| Formula | Space group | Case | Functional | Remark | Result |
|---|---|---|---|---|---|
| W2B3 | #44 | +1% biaxial strain in the (100) plane, other dimensions held | r2SCAN-L | - | density of states within about 0.2 eV of the Fermi level 0.270 states/eV per atom |
| AmP | Fm-3m | - | PBEsol+SOC | - | density of states within about 0.2 eV of the Fermi level 2.115 states/eV per atom; largest spin moment on one atom 5.629 μB; largest orbital moment on one atom, in size 1.161 μB |
| In3AlSn4 | #65 | - | r2SCAN | doubtful: the k-mesh, or the interpolation on it, may be too coarse | density of states within about 0.2 eV of the Fermi level 0.482 states/eV per atom |
| Sc3AsSeS | #44 | - | HSE06 | - | density of states within about 0.2 eV of the Fermi level 0.361 states/eV per atom |
| Zn2SnAs3 | #8 | - | rSCAN | - | density of states within about 0.2 eV of the Fermi level 0.399 states/eV per atom |
| FeCo2Pt4Ni | #10 | -1% biaxial strain in the (100) plane | r2SCAN | - | density of states within about 0.2 eV of the Fermi level 0.761 states/eV per atom; spin polarisation near the Fermi level -60.29 %; largest spin moment on one atom 3.224 μB |
| W2VCo2Si4 | P3m1 | - | SCAN | - | density of states within about 0.2 eV of the Fermi level 0.263 states/eV per atom |
| Mg2ScIn3 | Cmmm | on the lattice of Mg2YIn3 | PBEsol | - | density of states within about 0.2 eV of the Fermi level 0.487 states/eV per atom |
| Mo4AlGeC2 | #187 | - | HSE06 | - | density of states within about 0.2 eV of the Fermi level 0.408 states/eV per atom; shear modulus (Hill average) 111.8 GPa; Young's modulus (Hill average) 287.0 GPa; elastic constant C11 350.7 GPa; elastic constant C12 120.8 GPa; elastic constant C13 171.6 GPa |
| HfTiSi | #129 | - | PBEsol | - | density of states within about 0.2 eV of the Fermi level 0.721 states/eV per atom |
| YCu4Ga | #65 | - | rMS-RPBEl | - | density of states within about 0.2 eV of the Fermi level 0.468 states/eV per atom |
| ZrSnSe2Te2 | #164 | -3% biaxial strain in the (0001) plane | r2SCAN+D3(BJ) | - | density of states within about 0.2 eV of the Fermi level 0.303 states/eV per atom; energy relative to the unstrained cell 18.90 meV/atom; mean in-plane stress, positive in tension -3.665 GPa |
| Hf3ZrC2 | #6 | +2% uniaxial strain along [010] | revTPSS | - | density of states within about 0.2 eV of the Fermi level 0.555 states/eV per atom |
| MgAuSb | F-43m | +2% biaxial strain in the (001) plane | r2SCAN+D3(BJ) | - | density of states within about 0.2 eV of the Fermi level 0.131 states/eV per atom |
| Cd6InSb | I4/mmm | - | OFR2 | doubtful | density of states within about 0.2 eV of the Fermi level 0.451 states/eV per atom |
| Pt2NiAl3 | #115 | - | PBEsol | - | density of states within about 0.2 eV of the Fermi level 0.500 states/eV per atom |